monoclinic Cd<sub>2</sub>Sn<sub>4</sub>Zn<sub>2</sub>O<sub>7</sub>N [Cm], middle pair; r²SCAN+D3(BJ); theoretical maximum gap around the Fermi energy: 0.749 eV; theoretical occupied-unoccupied gap: 0.749 eV
triclinic VPt<sub>2</sub>S<sub>4</sub>Te<sub>2</sub> [P-1]; vdW-DF; electronic DOS in a window of about ±0.4 eV centered on the Fermi energy: 0.392 states/eV per atom; near-E<sub>F</sub> spin polarization: 58.27 %; maximum atom-resolved spin moment: 1.579 μ_B
monoclinic BaCuSnSb [P2<sub>1</sub>/m], neutral Cu interstitial, 32-atom cell, from the pure elements; PET-OMat-S (machine-learned potential); defect formation energy: 0.94 eV
tetragonal La<sub>2</sub>Zn<sub>4</sub>SnGe<sub>3</sub> [P-4m2], neutral Sn-on-Ge antisite defect (4-fold site), 30-atom cell, from the pure elements; PET-MAD-S 1.6 (machine-learned potential); defect formation energy: 0.15 eV
Hf3Ni2SiGe3 [Cm]; PBEsol; electronic DOS in a window of about ±0.4 eV centered on the Fermi energy: 0.382 states/eV per atom; energy of mixing ΔE<sub>mix</sub> (reference states: Hf<sub>3</sub>Ni<sub>2</sub>Si<sub>4</sub> and Hf<sub>3</sub>Ni<sub>2</sub>Ge<sub>4</sub>, both in space group C2/m): 2.927 meV/atom
trigonal Nb<sub>3</sub>TeCl<sub>7</sub> [P-3m1]; rVV10; m<sub>h</sub>* (harmonic average over directions): 2.280 m_0
Cu2HgGeS3Te [Cm]; PBEsol; isotropic shear modulus μ (Hill approximation): 25.58 GPa; isotropic Young's modulus in the Voigt–Reuss–Hill (VRH) scheme: 68.45 GPa; Hill-averaged Poisson ratio: 0.338; longitudinal sound velocity v<sub>l</sub> (polycrystalline): 4.152 km/s; shear sound speed (polycrystalline): 2.055 km/s; elastic Debye temperature θ<sub>D</sub>: 247.4 K
L21 Co<sub>2</sub>MnGa, Rh dopant on a Co site, 1 in 16; PBEsol+DMFT; maximum PM-phase persistent d-shell moment: 3.300 μ_B; largest equal-time local magnetic moment of any d shell: 3.510 μ_B